coesite (silicon dioxide) [#15], biaxial ε_∥ = -4.5%, (001) plane
functional: MACE-MPA-0 (machine-learned potential)
lowest zone-center optical phonon frequency (negative if imaginary): 86.98 1/cm

KMnCO3F [P-6m2]
functional: PET-OMat-S (machine-learned potential)
remark: not the ground state
lowest zone-center optical phonon frequency (negative if imaginary): -235.7 1/cm

orthorhombic ordered AlSb0.75As0.25 [#38], biaxial ε_∥ = +1.6%, (001) plane
functional: PBE
lowest zone-center optical phonon frequency (negative if imaginary): 53.41 1/cm

hexagonal Be (beryllium) [#194], P = 4 GPa
functional: PBEsol
lowest zone-center optical phonon frequency (negative if imaginary): 484.2 1/cm

CoNiAl2 [P4/mmm], at 12 GPa
functional: MEAM (force field)
remark: doubtful: it relaxed to a cell whose proportions differ from the given one's by over 8%
lowest zone-center optical phonon frequency (negative if imaginary): 159.9 1/cm

MgZn3O4 [P3m1], -3% uniaxial strain along [0001], other dimensions held
functional: PBEsol
lowest zone-center optical phonon frequency (negative if imaginary): 77.66 1/cm

CuAu-type In0.5Ga0.5P, biaxial ε_∥ = -1%, (001) plane
functional: PBE
lowest zone-center optical phonon frequency (negative if imaginary): 79.92 1/cm

WMoTe4, sheet
functional: r2SCAN+SOC
lowest zone-center optical phonon frequency (negative if imaginary): 73.98 1/cm

cubic PtGe (platinum monogermanide) [#198]
functional: PBEsol
lowest zone-center optical phonon frequency (negative if imaginary): 41.96 1/cm

2H-carborundum, initialized in the wurtzite phase
functional: PBEsol
lowest zone-center optical phonon frequency (negative if imaginary): 253.4 1/cm
mean electronic dielectric constant ε_∞: 7.128
static refractive index n(0) averaged over directions: 2.670
n_e − n_o: 0.071
experiment: electronic permittivity = 6.51 (2H, in the basal plane), refractive index = 2.6686 (2H, at 500 nm); SiC (phase not stated): size of the birefringence = 0.043 (visible)

monoclinic Y2HfZrO7 [#8]
functional: MACE-MPA-0 (machine-learned potential)
lowest zone-center optical phonon frequency (negative if imaginary): 69.85 1/cm

tetragonal NbBi [#109], biaxial ε_∥ = -0.8%, (001) plane
functional: PBE
lowest zone-center optical phonon frequency (negative if imaginary): 83.17 1/cm

rhombohedral ordered MgSn0.5Si0.5O3 [#146]
functional: PBE
lowest zone-center optical phonon frequency (negative if imaginary): 188.7 1/cm

hexagonal BSbO4 [#181]
functional: MACE-MPA-0 (machine-learned potential)
lowest zone-center optical phonon frequency (negative if imaginary): -145.6 1/cm

hexagonal Cs2ZrPCl [#187]
functional: PET-OMat-S (machine-learned potential)
lowest zone-center optical phonon frequency (negative if imaginary): 27.92 1/cm

monoclinic CuSnO3 (copper(II) stannate) [#12]
functional: MACE-MPA-0 (machine-learned potential)
lowest zone-center optical phonon frequency (negative if imaginary): 49.62 1/cm